{"formula": "ZrSn2S5Se", "sg": "P3m1, No. 156", "case": "(0001) in-plane biaxial strain of +0.8%", "xc": "r2SCAN+D3(BJ)", "energy relative to the unstrained cell [meV/atom]": 1.469, "mean in-plane stress, positive in tension [GPa]": 1.238}
{"formula": "MgZn4Se3Te2", "sg": "R3m, No. 160", "case": "(0001) in-plane biaxial strain of +1%", "xc": "PET-OMat-S (machine-learned potential)", "energy relative to the unstrained cell [meV/atom]": 1.516, "mean in-plane stress, positive in tension [GPa]": 0.891}
{"formula": "MgInAlTe4", "sg": "I-4, No. 82", "case": "uniaxial strain ∥ [100]: +2%", "xc": "PBEsol", "energy relative to the unstrained cell [meV/atom]": 0.991, "uniaxial stress, positive in tension [GPa]": 0.494}
{"formula": "MgCdZn2O4", "sg": "I-4m2", "case": "+3% biaxial strain in the (001) plane", "xc": "PBEsol", "energy relative to the unstrained cell [meV/atom]": 10.43, "mean in-plane stress, positive in tension [GPa]": 5.319}
{"formula": "KAgO2", "sg": "C2/c, No. 15", "case": "(001) in-plane biaxial strain of +1.5%, no out-of-plane cell relaxation", "xc": "AM05", "energy relative to the unstrained cell [meV/atom]": 1.513, "mean in-plane stress, positive in tension [GPa]": 0.780}
{"formula": "Sc2AlN3", "sg": "P-3m1, No. 164", "case": "(0001) in-plane biaxial strain of -1%", "xc": "MACE-MPA-0 (machine-learned potential)", "energy relative to the unstrained cell [meV/atom]": 3.492, "mean in-plane stress, positive in tension [GPa]": -5.414}
{"formula": "Ta2O5", "sg": "Cmmm, No. 65", "case": "(010) in-plane biaxial strain of +0.8%", "xc": "PBEsol", "energy relative to the unstrained cell [meV/atom]": 2.829, "mean in-plane stress, positive in tension [GPa]": 4.064}
{"formula": "Zn3Cd2In2S8", "sg": "F222, No. 22", "case": "(001) in-plane biaxial strain of -1.2%", "xc": "LDA", "energy relative to the unstrained cell [meV/atom]": 1.475, "mean in-plane stress, positive in tension [GPa]": -0.913}
{"formula": "Al2BAs3", "sg": "P3m1, No. 156", "case": "(0001) in-plane biaxial strain of +2%", "xc": "MACE-MPA-0 (machine-learned potential)", "energy relative to the unstrained cell [meV/atom]": 7.949, "mean in-plane stress, positive in tension [GPa]": 3.073}
{"formula": "ScMoN3", "sg": "Ama2, No. 40", "case": "(100) in-plane biaxial strain of +4.5%, no out-of-plane cell relaxation", "xc": "MACE-MPA-0 (machine-learned potential)", "energy relative to the unstrained cell [meV/atom]": 29.61, "mean in-plane stress, positive in tension [GPa]": 6.479}
{"formula": "alpha′-Ag3In", "sg": "Pm-3m", "case": "-0.5% uniaxial strain along [111]", "xc": "HSE06", "remark": "doubtful: the k-mesh, or the interpolation on it, may be too coarse", "energy relative to the unstrained cell [meV/atom]": 0.176, "uniaxial stress, positive in tension [GPa]": -0.652}
{"formula": "NaRb2TlF6", "sg": "R-3", "case": "-2.25% biaxial strain in the (0001) plane, other dimensions held", "xc": "LDA", "energy relative to the unstrained cell [meV/atom]": 6.107, "mean in-plane stress, positive in tension [GPa]": -2.899}